Computed values

(210)-oriented tetragonal Ti4MoTe4 surface [I4/m, #87]; r2SCAN+rVV10; surface energy σ 0.54 J/m^2
(100)-oriented monoclinic Li4Ni3Ti5O16 surface [P2/m, #10]; r2SCAN+U; surface energy σ 1.21 J/m^2
CuHg2AlS4 [I-4]; r2SCAN, Reuss's bound at 300 K; BR (300 K, r2SCAN) 68.5 GPa
NaInSi2O6 pyroxene; Meep, on r2SCAN with the gap of HSE06; efficiency η of a metalens zone (λ = 633 nm) 11.5 %
AlB2-type yttrium diboride; isotropic Eliashberg theory in r2SCAN; superconducting transition temperature from isotropic Eliashberg theory 0.9 K
orthorhombic nickel sulfate (NiSO4) [Cmcm, #63]; Boltzmann equation in r2SCAN+U; wave-like tunneling fraction of the lattice thermal conductivity at 300 K from the Boltzmann transport equation with r2SCAN+U 2.00 %; average phonon linewidth-to-frequency ratio at 300 K from the Boltzmann transport equation with r2SCAN+U 1.20 %
CuMgGaSe3 [Cm]; r2SCAN+rVV10; calculated Kane energy EP of the lowest direct interband transition 1.08 eV
triclinic Fe13Ti7O30 [P1, #1]; r2SCAN+U; volume per atom 10.4 Å3/atom
(20-21)-oriented hexagonal LuMn3B2 surface [P6/mmm, #191]; r2SCAN; surface energy σ 2.24 J/m^2
wurtzite-stannite Cu2ZnGeS4 [Pmn21], (120) surface; r2SCAN+rVV10; surface energy σ 0.50 J/m^2
tetragonal PrCr2Si2C [P4/mmm, #123]; r2SCAN; ρ_calc 5.89 g/cm^3; formation energy ΔEcp relative to the most competing phases 33 meV per atom; electronic DOS g(EF) 0.42 per eV per atom
In3AsSe6 [P-1], temperature: 300, grain: 20, mass of: Se, mass: 127.6; Boltzmann equation in r2SCAN+rVV10, with Se's mass set to 127.6; off-diagonal share of the phonon thermal conductivity at 300 K from r2SCAN Boltzmann transport with one atomic species assigned a different mass 19.99 %; 4-phonon to total scattering rate ratio τ_4ph⁻¹/τ_tot⁻¹ for heat-carrying modes with one element's mass rescaled (phonon BTE, r2SCAN, 300 K) 9.5 %; phonon mean free path at 50% cumulative lattice thermal conductivity at 300 K (BTE, r2SCAN, one element's mass changed) 10.7 nm; BTE-calculated LTC along the a axis at 300 K using r2SCAN with one element assigned a different mass 1.17 W/(m·K); b-axis lattice thermal conductivity at 300 K (BTE, r2SCAN) with the atomic mass of one element changed 0.76 W/(m·K); lattice thermal conductivity along the c axis at 300 K (BTE, r2SCAN, one element's mass modified) 0.55 W/(m·K)
olivine-type LiScSiO4; r2SCAN+rVV10; E_f -3.27 eV per atom
(10-12)-oriented hexagonal CrRu3 surface [P63/mmc, #194]; r2SCAN; surface energy σ 2.80 J/m^2
tetragonal BeSnP2 [I-42d, #122], temperature: 300; Boltzmann equation in PET-MAD, on a structure that the potential relaxed and DFT didn't; relative coherence contribution to the lattice thermal conductivity at 300 K (BTE, machine-learned potential) 0.00 %; fraction of the scattering of heat-carrying phonons arising from four-phonon (4ph) processes at 300 K in a Boltzmann transport calculation with a machine learning interatomic potential (MLIP) 7.0 %; Λ50 at 300 K (phonon BTE, MLIP) 389.6 nm; κph(300 K) along a from Boltzmann transport with a machine-learned force field 34.39 W/(m·K); κL along b at 300 K (BTE, MLIP) 34.39 W/(m·K); κph ∥ c (300 K, BTE, ML potential) 30.97 W/(m·K)
orthorhombic YSc2O4 [Cmcm, #63]; phonons alone in r2SCAN, at 300 K; electron λ_mfp(300 K) 5.7 nm; ρph(300 K) 56.85 uOhm cm
orthorhombic Cd2SiO5 [Imm2, #44]; r2SCAN; bulk modulus 75 GPa
orthorhombic HfZr7 [Immm, #71]; r2SCAN, harmonic; lowest Γ-point optical phonon frequency (r2SCAN, negative if imaginary) 72 cm-1; highest Γ-point phonon frequency without LO-TO splitting (r2SCAN) 170 cm-1; min. cell-doubling phonon freq. (r2SCAN, imaginary as negative) 42 cm-1; r2SCAN most negative phonon frequency (0 if no imaginary modes) 0 cm-1; r²SCAN maximum phonon frequency ω_max 211 cm-1; average phonon frequency (r2SCAN) 125 cm-1
tetragonal MgBeSn2P4 [I-4, #82]; derived from AMSET without the carriers' screening of phonons (r2SCAN's bands fitted to HSE06's, with spin-orbit coupling), and from the phonons' Boltzmann equation (r2SCAN); peak p-type ZT at 600 K with the lattice thermal conductivity scaled from 300 K 0.19
cubic ZnBe3Se4 [P-43m, #215]; r2SCAN+rVV10; ρ_calc 4.61 g/cm^3; formation energy ΔEcp relative to the most competing phases 24 meV per atom; cohesive energy per atom 3.91 eV per atom
trigonal CaMg2P2 [P-3m1, #164]; r2SCAN; r2SCAN electronic dielectric constant 7.01
orthorhombic Nd4OS4Cl2 [Cmc21, #36]; r2SCAN+rVV10; ρ_calc 5.26 g/cm^3; formation energy ΔEcp relative to the most competing phases 23 meV per atom
monoclinic LiCrBr4 [P2/m, #10]; r2SCAN+rVV10 (remark: without scattering by spins); κL along a at 300 K (BTE, r2SCAN) 0.69 W/(m·K); κ_lat,b (300 K, BTE, r2SCAN) 5.48 W/(m·K); κph ∥ c (300 K, BTE, r2SCAN) 2.07 W/(m·K); direction-averaged phonon thermal conductivity of the isotopically pure crystal at 300 K from the Boltzmann transport equation with r2SCAN 2.78 W/(m·K); r2SCAN-BTE phonon thermal conductivity at 300 K, maximised over all directions 5.48 W/(m·K)
(102)-oriented tetragonal Mg2CdZnSe4 surface [I-42m, #121]; r2SCAN; ionization potential 6.23 eV